Calculated properties

Sn₂Rb₂O₃ [#166] was studied in the Wannier-Mott model (on r2SCAN's masses and permittivity), where its calculated binding energy of the exciton that the optical gap counts equals 0.10 eV.